Computed values

According to PBEsol, the V_Au[0] defect in cesium gold bromide Cs4AuBr3 in Cmmm, no. 65 (32-atom supercell, referenced to the pure elements) has a defect formation energy of 0.44 eV. At the r²SCAN level, the (110) face of La-Ru-Au compound La4RuAu in C2/c, no. 15 (slab thickness = 13.9 Å) shows a work function of 2.75 eV. At the HISS level, the (010) surface of YZr2Ga in Cmcm (10.3 Å film) shows a density of states within about 0.2 eV of the Fermi level of 0.773 states/eV per atom. According to LDA, the V_Ge[0] defect in platinum palladium germanide Pt4Pd5Ge4 in P-1, no. 2 (26-atom supercell, referenced to the pure elements) (remark: doubtful: it includes the strain energy of another functional's geometry) has a defect formation energy of 2.64 eV. According to r²SCAN, Hf2NiGeSi in C2/m, no. 12 has a density of states within about 0.4 eV of the Fermi level of 0.454 states/eV per atom. At the LAK level, the cadmium mercury selenide CdHg2Se3 in Cmc21, no. 36 shows an energy of formation of -0.31 eV per atom. According to MACE-MPA-0 (machine-learned potential), the rhodium platinum nickel germanide RhPtNi2Ge2 in P4mm, no. 99 has an elastic constant C44 of 15.18 GPa and a Poisson's ratio (Hill average) of 0.416. According to HSE06, Ga substituting for Zn (site 2 of 2) in CaAu6Zn6 in C2/m (1 in 12) has a density of states within about 0.4 eV of the Fermi level of 0.246 states/eV per atom. According to PBEsol, the La-Rh-Pt-Sn compound La3RhPt2Sn3 in P-62m, no. 189 has an elastic constant C33 of 172.3 GPa, an elastic constant C44 of 56.50 GPa, a Poisson's ratio (Hill average) of 0.297, a longitudinal speed of sound in a polycrystal of 4.116 km/s, a transverse speed of sound in a polycrystal of 2.211 km/s and an elastic Debye temperature of 259.0 K. At the SevenNet-l3i5 (machine-learned potential) level, Sb substituting for S (site 1 of 3) in Ta4MoS3Se7 in Cm (1 in 9) (remark: doubtful: it includes the strain energy of another functional's geometry) shows a substitution energy of 1.41 eV. According to r²SCAN, the Pd_Ag defect (next to 10 Ag and 2 Ni) in Ni-Ag compound NiAg8 in I4/mmm, no. 139 (substituted fraction x = 1/24) has a density of states within about 0.4 eV of the Fermi level of 0.471 states/eV per atom. According to BEEF-vdW, 1T-TaS2 in P-3m1, no. 164 has a density of states within about 0.4 eV of the Fermi level of 0.479 states/eV per atom. According to PBEsol, the V_Ni[0] defect (next to 4 Fe and 8 Pd) in Mn-Fe-Pd-Ni compound MnFe2Pd4Ni5 in P4mm, no. 99 (48-atom simulation cell) has a mean outward shift of the defect site's first shell of neighbours of -0.018 Å and a largest shift of a host atom of 0.039 Å. According to PBEsol, the (100) face of Ru-Ir compound Ru3Ir in Imm2, no. 44 (slab thickness = 5.4 Å) has a theoretical band gap of 0.00 eV. According to PBEsol, the Ir-Co-Ni compound Ir2Co4Ni in Imm2, no. 44 (remark: doubtful: it relaxed to a cell whose proportions differ from the given one's by over 8%) has a net moment of 0.78 μB per atom. At the r²SCAN level, the As_P defect in Ag2CuPS4 in I-4, no. 82 (substituted fraction x = 1/4) shows a lattice constant a of 5.654 Å, a lattice constant c of 10.08 Å, a mean distance from the doped site to its 4 nearest neighbours of 2.211 Å and a change in volume per atom of 1.379 %.